DFT results

1. NbVCl₆ [No. 162]: Slack's formula on r2SCAN+U+rVV10's elastic constants lattice thermal conductivity at 300 K from the Slack model 1.1 W/m·K
2. Cs₆OCl₄ [No. 167]: Slack's formula on r2SCAN's elastic constants lattice thermal conductivity at 300 K from the Slack model 0.4 W/m·K
3. α-gallium(III) nitride: Slack's formula on r2SCAN+rVV10's elastic constants lattice thermal conductivity at 300 K from the Slack model 41.3 W/m·K; vs lab value: thermal conductivity = 2.2 W/(cm K), or 220 W/(m K) (n-type)
4. ordered Ge₀.₁₂₅Si₀.₈₇₅ [No. 215]: Slack's formula on r2SCAN's elastic constants lattice thermal conductivity at 300 K from the Slack model 30.0 W/m·K